Computed values

With r²SCAN+rVV10, we obtain for a free-standing Hf0.5Zr0.5O2 slab (parent phase: tetragonal P42/nmc, orientation: (112), cation layers: 8) (indexed with a = 3.6 Å, b = 3.6 Å, c = 5.2 Å, alternating Hf/Zr layers, no adsorbates) (remark: not checked against measurements; the film left that phase as it relaxed, and what it became depends on the search) a slab energy in excess of the bulk crystal divided by the total area of both surfaces of 1.774 J/m², an excess energy over the monoclinic bulk crystal (space group P21/c) of 602.5 meV per cation and an absolute electrostatic potential energy difference between the vacuum regions on either side of the slab of 0.00 eV. Calculations on a free-standing (101) film of 8 cation layers cut from polar orthorhombic (Pca21) HfO2 (polar axis c, with 3 NH3 taken up on each face per 36 Å² cell) with r²SCAN+rVV10 (remark: not checked against measurements; includes the effect of the field from its faces' net charge; it may have no barrier to the lower form; only metastable) yield a surface excess energy per unit area relative to the parent crystal and gaseous NH3 at 0 K, averaged over both sides of 0.763 J/m², a formation energy relative to monoclinic P21/c bulk and gas-phase NH3 at 0 K of 261.5 meV per cation, a ΔE_ads per NH3 vs. the bare slab (exothermic if negative) of -1.217 eV and an energy relative to the most stable structure found for this film of 24 meV per cation. Calculations on a free-standing (001) slab of polar orthorhombic (Pca21) ZrO2 with 2 cation layers (polar axis ∥ c, bare, relaxed in-plane cell, as-cut areas, +/− faces defined by as-cut P) with one-shot HSE06 on r²SCAN+rVV10 orbitals and geometries (remark: not checked against measurements; the film left that phase as it relaxed, and what it became depends on the search) yield a slab energy in excess of the bulk crystal divided by the total area of both surfaces of 0.607 J/m² and an excess energy over the monoclinic bulk crystal (space group P21/c) of 568.2 meV per cation. Calculations on the 2-cation-layer rutile (P42/mnm) GeO2(101) slab in vacuum (without adsorbed species) with r²SCAN on r²SCAN+rVV10 geometries (remark: not checked against measurements; the film left that phase as it relaxed, and what it became depends on the search) yield a slab energy in excess of the bulk crystal divided by the total area of both surfaces of 1.197 J/m², an energy relative to bulk rutile (P42/mnm) of 865.4 meV per cation and an absolute electrostatic potential energy difference between the vacuum regions on either side of the slab of 0.00 eV. With HSE06 on r²SCAN+rVV10 geometries, we obtain for a substrate-free film of 2 cation layers cut parallel to (0001) from a wurtzite-type GaN crystal (P63mc) (bare, faces named by its polarization as cut) (remark: not checked against measurements; the film left that phase as it relaxed, and what it became depends on the search) a slab energy in excess of the bulk crystal divided by the total area of both surfaces of 1.218 J/m², an energy relative to bulk wurtzite (P63mc) of 667.6 meV per cation and a vacuum level of the positively polarized surface relative to the negatively polarized surface of 0.00 eV. With PBEsol on r²SCAN+rVV10 geometries, we obtain for a freestanding TiO2 thin film with (001) surfaces and 2 cation layers derived from the orthorhombic α-PbO2-type structure (Pbcn) (hkl relative to a 4.5 Å × 5.5 Å × 4.9 Å cell, unpassivated) (remark: not checked against measurements; the film left that phase as it relaxed, and what it became depends on the search) a slab energy in excess of the bulk crystal divided by the total area of both surfaces of 1.028 J/m² and an absolute electrostatic potential energy difference between the vacuum regions on either side of the slab of 0.00 eV.